DFT results

Mg-doped rock-salt CaO (2 Mg replacing Ca in 16 formula units), one quasi-random cell, stress-free, space group Fmmm, pseudocubic axes a ≤ b ≤ c by DFT (PBEsol) (remark: not checked against measurements) → lattice parameter along the a axis 4.706 Å, unit cell parameter b 4.706 Å, cell parameter along the c axis 4.706 Å, unit-cell volume per formula unit (V/Z) 26.06 Å^3, maximum angular distortion of the unit cell from 90° 0.1 °
sphalerite-structure GaN:(Be,Si) with 8.33 at.% Be and 8.33 at.% Si relative to all cations, zero pressure, one Ga$_{40}$Be$_{4}$Si$_{4}$N$_{48}$ SQS by DFT (r2SCAN) (remark: not checked against measurements) → cell parameter a 4.429 Å
sphalerite-structure GaN:(Li,Ti) with 4.17 at.% Li and 8.33 at.% Ti relative to all cations, zero pressure, one Ga$_{42}$Ti$_{4}$Li$_{2}$N$_{48}$ SQS by DFT (r2SCAN) (remark: not checked against measurements) → cell parameter a 4.511 Å
rock salt AlN with B on 8.33% of the cation sites and Gd on 8.33% of the cation sites, stress-free, one quasi-random Al40B4Gd4N48 cell by r2SCAN+rVV10 (remark: not checked against measurements) → cell parameter a 4.170 Å